* tetragonal FeSi₂: DFT-r2SCAN frequency of the highest phonon mode 557 cm^-1, ⟨ωph⟩ 304 cm^-1, Debye temperature from the mean lattice vibrational frequency 583 K, largest frequency gap in the phonon band structure 82 cm^-1, vibrational zero-point energy 56.5 meV/atom, cv at 298 K 0.554 J g⁻¹ K⁻¹; vs observed: FeSi2 (β, Cmce): Debye temperature 618 K (powder, 300 to 850 K, from temperature dependence of Mössbauer absorption area, Mössbauer f-factor)
* monoclinic RbUO₃Cl [P2₁/m, no. 11]: DFT-r2SCAN frequency of the highest phonon mode 909 cm^-1, highest LO phonon frequency at Γ 909 cm^-1, ⟨ωph⟩ 258 cm^-1, Debye temperature from the mean lattice vibrational frequency 495 K, largest frequency gap in the phonon band structure 163 cm^-1, vibrational zero-point energy 48.0 meV/atom
* hexagonal Na₃Ba₂B₆O₁₂F [P6₃/m, no. 176]: DFT-r2SCAN frequency of the highest phonon mode 1573 cm^-1, ⟨ωph⟩ 523 cm^-1, Debye temperature from the mean lattice vibrational frequency 1004 K, largest frequency gap in the phonon band structure 180 cm^-1, vibrational zero-point energy 97.3 meV/atom, cv at 298 K 0.622 J g⁻¹ K⁻¹
* triclinic Th(HSO₄)₂(SO₄) [P1̄, no. 2]: DFT-r2SCAN frequency of the highest phonon mode 3561 cm^-1, highest LO phonon frequency at Γ 3561 cm^-1, ⟨ωph⟩ 634 cm^-1, Debye temperature from the mean lattice vibrational frequency 1216 K, largest frequency gap in the phonon band structure 1208 cm^-1, vibrational zero-point energy 117.9 meV/atom
* orthorhombic PdGeS [Pca2₁, no. 29]: DFT-r2SCAN frequency of the highest phonon mode 361 cm^-1, highest LO phonon frequency at Γ 354 cm^-1, ⟨ωph⟩ 214 cm^-1, Debye temperature from the mean lattice vibrational frequency 410 K, largest frequency gap in the phonon band structure 28 cm^-1, vibrational zero-point energy 39.7 meV/atom
* monoclinic LiOH·H₂O [C2/m, no. 12]: r2SCAN+rVV10 frequency of the highest phonon mode 3746 cm^-1, highest LO phonon frequency at Γ 3736 cm^-1, ⟨ωph⟩ 1029 cm^-1, Debye temperature from the mean lattice vibrational frequency 1973 K, largest frequency gap in the phonon band structure 1050 cm^-1, vibrational zero-point energy 191.3 meV/atom
* cubic YHg [Pm3̄m, no. 221]: DFT-r2SCAN frequency of the highest phonon mode 153 cm^-1, ⟨ωph⟩ 84 cm^-1, Debye temperature from the mean lattice vibrational frequency 161 K, largest frequency gap in the phonon band structure 0 cm^-1, vibrational zero-point energy 15.6 meV/atom, cv at 298 K 0.169 J g⁻¹ K⁻¹
* MgSb2Te4 [R-3m]: r2SCAN+rVV10 frequency of the highest phonon mode 242 cm^-1, highest LO phonon frequency at Γ 242 cm^-1, ⟨ωph⟩ 103 cm^-1, Debye temperature from the mean lattice vibrational frequency 197 K, largest frequency gap in the phonon band structure 0 cm^-1, vibrational zero-point energy 19.1 meV/atom
* orthorhombic Rb₃TaS₄ [Pnma, no. 62]: r2SCAN+rVV10 frequency of the highest phonon mode 450 cm^-1, highest LO phonon frequency at Γ 450 cm^-1, ⟨ωph⟩ 155 cm^-1, Debye temperature from the mean lattice vibrational frequency 297 K, largest frequency gap in the phonon band structure 223 cm^-1, vibrational zero-point energy 28.8 meV/atom
* orthorhombic NH₄CsF₂ [Pnma, no. 62]: DFT-r2SCAN frequency of the highest phonon mode 3269 cm^-1, highest LO phonon frequency at Γ 3269 cm^-1, ⟨ωph⟩ 987 cm^-1, Debye temperature from the mean lattice vibrational frequency 1893 K, largest frequency gap in the phonon band structure 1022 cm^-1, vibrational zero-point energy 183.5 meV/atom
* monoclinic KPb₂Cl₅ [P2₁/c, no. 14]: r2SCAN+rVV10 frequency of the highest phonon mode 231 cm^-1, highest LO phonon frequency at Γ 231 cm^-1, ⟨ωph⟩ 115 cm^-1, Debye temperature from the mean lattice vibrational frequency 220 K, largest frequency gap in the phonon band structure 0 cm^-1, vibrational zero-point energy 21.4 meV/atom
* orthorhombic YAg₂F₅ [Pnma, no. 62]: DFT-r2SCAN frequency of the highest phonon mode 461 cm^-1, highest LO phonon frequency at Γ 461 cm^-1, ⟨ωph⟩ 198 cm^-1, Debye temperature from the mean lattice vibrational frequency 381 K, largest frequency gap in the phonon band structure 0 cm^-1, vibrational zero-point energy 36.9 meV/atom